Cr5Se4 in I4/m by BEEF-vdW (remark: doubtful: the average over energy may be far from the value at the Fermi level itself, and can even change the other way) => density of states N(E) averaged over approximately E_F ± 0.2 eV 0.565 states/eV per atom
TaWZr2C4 in R-3m, #166 by PBEsol => calculated energy band gap 0.00 eV
Tl2PbBr4 in C2/m, #12, uniaxially strained by -2.4% along [100] by HSE06 => unit-cell parameter a 14.62 Å, cell length b 4.421 Å, lattice parameter c 9.425 Å, density 5.864 g/cm³, nearest-neighbor distance averaged over all atoms 3.114 Å, min. Br–1NN distance 3.001 Å
CdHgSSe in Ima2, +2% biaxial strain in the (001) plane by r2SCAN => V/N 27.7 A^3/atom